Computed values

Ni, film, in (0001) orientation,, ~10 Å thick, outermost Ni replaced by Cu | PBEsol | vacuum work function: 5.1 eV